First-principles data

| compound | case | functional | remark | result |
|---|---|---|---|---|
| amorphous HfO2 with 6.7 OH per nm² | HfCl4 adsorbed on a full inhibitor layer of phenylphosphonic acid (bound by PhPO3H2 + OH* → PC6H5O3* + H* + H2O; 3.3 per nm²), less one molecule per cell,, 1.19 nm² cell | transition-state theory on rev-vdW-DF2//r²SCAN+rVV10 | not checked against measurements; one patch of a glass that a learned potential made; with estimated vibrations | Arrhenius desorption activation energy of the intact molecule at 250 °C 1.24 eV; log10 of the rate coefficient for molecular desorption in s⁻¹ at 150 °C 3.0; log10 of the rate coefficient for molecular desorption in s⁻¹ at 250 °C 5.8; log10 of the rate coefficient for molecular desorption in s⁻¹ at 350 °C 7.7 |
| amorphous Si₃N₄ with 4.3×10¹⁴ cm⁻² NH₂ and 4.3×10¹⁴ cm⁻² NH | reaction N-H* + HfCp(NMe2)3 → N-Hf(C5H5)(NMe2)2* + HNMe2 (HfCp(NMe2)3 = (cyclopentadienyl)tris(dimethylamido)hafnium), 1.16 nm² cell | ωB97M-V//r²SCAN+rVV10 | r2SCAN+rVV10 missed its lab check on barriers; its edge-sharing tetrahedra may be unusually reactive; one patch of a glass that a learned potential made; the slab has a lower form | energy of the transition state with respect to the separated reactants -0.54 eV |
| amorphous Ta2O5 with 4.7 OH per nm², carrying the product of O-H* + Mo(C6H6)2 → O-Mo(C6H6)(C6H6·H)* | reaction Mo(C6H6)(C6H6·H)* + H2 → MoH(C6H6)* + C6H6·H2, 1.27 nm² cell | r²SCAN+rVV10 | an unconfirmed saddle; one patch of a glass that a learned potential made; the slab has a lower form | Bader partial charge on the reacting Mo atom in the transition-state structure 1.42 e; Bader partial charge on the reacting C atom in the transition-state structure -0.05 e |
| bare Cu(111) slab | reaction Ru(tmm)(CO)3 → Ru(tmm)(CO)2* + CO* (Ru(tmm)(CO)3 = tricarbonyl(trimethylenemethane)ruthenium) at a full inhibitor layer of octylphosphonic acid (bound by OctPO3H2 → PC8H18O3* + ½ H2; 5.4 per nm²), less one molecule per cell,, 1.48 nm² cell, gas at 10 Pa | transition-state theory on r²SCAN+rVV10 | not checked against measurements; a structure isn't fully relaxed; a surface atom is drawn up, over an unknown barrier; from a constrained structure, not a true saddle; the final products' energy is unknown; the inhibitors move aside, over an unknown barrier; the reference layer relaxed to a lower form; with estimated vibrations | common logarithm of the net per-site reaction rate in s⁻¹ at 150 °C, competition from other reactions ignored -44.1; common logarithm of the net per-site reaction rate in s⁻¹ at 250 °C, competition from other reactions ignored -35.9; common logarithm of the net per-site reaction rate in s⁻¹ at 350 °C, competition from other reactions ignored -30.3 |
| bare Mo(110) slab | reaction MoO2Cl2 → MoO2Cl2* (between the inhibitors) at a full inhibitor layer of butanethiol (bound by BuSH → C4H9S* + ½ H2; 5.9 per nm²), less one molecule per cell,, 1.54 nm² cell | rev-vdW-DF2//r²SCAN+rVV10 | not checked against measurements | reaction energy from the separated reactants to the adsorbed products -3.22 eV |
| bare Ru(0001) slab | reaction [C6H17N2Si]* + HfCp2Me2 → Me* + [C6H17N2Si]Hf(C5H5)2Me* (HfCp2Me2 = bis(cyclopentadienyl)dimethylhafnium) at a full inhibitor layer of bis(dimethylamino)dimethylsilane (bound by SiMe2(NMe2)2 → SiC6H17N2* + ½ H2; 1.9 per nm²), less one molecule per cell,, 1.57 nm² cell | rev-vdW-DF2//r²SCAN+rVV10 | not checked against measurements; from a constrained structure, not a true saddle | energy of the transition state with respect to the separated reactants 0.63 eV; activation barrier relative to the adsorbed state 1.87 eV |
| (101) face of α-cristobalite (SiO₂) bearing 4.9 chlorine atoms per square nanometer | reaction Cl* + MoOCl4 → MoOCl5* (bound by one of its O in the place of that Cl), 1.63 nm² cell | rev-vdW-DF2//r²SCAN+rVV10 | r2SCAN+rVV10 missed its lab check on barriers | activation barrier relative to the adsorbed state 1.33 eV; energy of the transition state with respect to the separated reactants 0.92 eV |
| W native oxide, modeled as a-WO₃ with 4.1 OH/nm² | reaction C2H5O* + H2O → EtOH + OH* at a full inhibitor layer of ethanol (bound by EtOH + OH* → C2H5O* + H2O; 3.4 per nm²), 1.46 nm² cell, gas at 10 Pa | transition-state theory on r²SCAN+rVV10 | this method missed its lab check on layers' densities and losses; a lower path may exist; one patch of a glass that a learned potential made | Arrhenius activation energy for reaction from the adsorbed state (250 °C) 1.40 eV; base-10 logarithm of the Arrhenius A factor for reaction from the adsorbed precursor state in s⁻¹ at 250 °C 15.1; log10 of the first-order rate constant for reaction of the adsorbed species, in s⁻¹, at 250 °C 1.6; log10 of the backward rate constant (s⁻¹) at 250 °C 9.8; log10 γ (γ = reaction probability per collision) at 250 °C -9.9 |
| clean TiN (100) facet | MoCl5 adsorbed on a full inhibitor layer of 1-octanethiol (bound by OctSH → C8H17S* + ½ H2; 5.6 per nm²), 1.78 nm² cell | optB88-vdW//r²SCAN+rVV10 | not checked against measurements | adsorption energy of the intact molecule, negative when bound -0.88 eV |
| bare W(110) slab | MoCl5 adsorbed on a full inhibitor layer of (3-aminopropyl)triethoxysilane (bound by APTES → SiC7H18NO2* + C2H5O*; 1.3 per nm²), 1.48 nm² cell | transition-state theory on r²SCAN+rVV10 | not checked against measurements; the adsorbed precursor is ionized, so this holds only at about one per cell; the reference layer relaxed to a lower form; with estimated vibrations | Arrhenius desorption activation energy of the intact molecule at 400 °C 2.59 eV; log10(A_des / s⁻¹) for molecular desorption at 400 °C 16.8; log10 of the rate coefficient for molecular desorption in s⁻¹ at 250 °C -8.1; log10 of the rate coefficient for molecular desorption in s⁻¹ at 400 °C -2.5; log10 of the rate coefficient for molecular desorption in s⁻¹ at 550 °C 1.0 |
| Si₀.₅Ge₀.₅(100)-(2×1):H (1 H per dimer atom) | reaction Si-H* + RuO4 → Si-(RuO4·H)*, 1.22 nm² cell | optB88-vdW//r²SCAN+rVV10 | r2SCAN+rVV10 missed its lab check on barriers; one random arrangement of the alloy | energy of the transition state with respect to the separated reactants -0.47 eV |
| hydroxylated h-La₂O₃(0001) with 10.0 OH nm⁻² | reaction MoO2Cl2 → MoO2Cl* + Cl* at a full inhibitor layer of aniline (bound by aniline + OH* → C6H6N* + H2O; 3.3 per nm²), 1.20 nm² cell | optB88-vdW//r²SCAN+rVV10 | not checked against measurements; other bonds change too; the slab has a lower form; the surface has many forms, and lower ones may exist | reaction energy from the separated reactants to the adsorbed products -1.40 eV |